Simulation summary

Compound, Space group, System, Functional, Remark, ΔE relative to the Amm2 configuration [meV per atom]
Ti3TaNb2GeSi2, Ima2, -, hybrid DFT (HSE06), doubtful: it includes the strain energy of another functional's geometry, -0.088
GaSc2N3, Cmcm, Cmcm order with 22% unlike pairs, DFT (PBEsol), -, -28.49
Ba2Mg6Si2Ge, Imm2, -, r2SCAN-L, doubtful: it includes the strain energy of another functional's geometry, 0.230
SrCaPtCuAl4, C2, C2 order, hybrid DFT (HSE06), doubtful: it includes the strain energy of another functional's geometry, 4.510
RuPd3Ir2Si3, Cm, -, HSE12s+SOC, doubtful: it includes the strain energy of another functional's geometry, 0.046
InGa2BP4, Pm, -, DFT (r2SCAN), -, -23.34
Cd2Hg2SeTe3, Ima2, -, hybrid DFT (HSE06), doubtful: it includes the strain energy of another functional's geometry, 8.230
TaV3Ir2Co4, Pmn21, -, DFT (r2SCAN), "doubtful: the cells may differ in a second way, such as a distortion that only some of them made, so their differences needn't come from the stated change", -14.03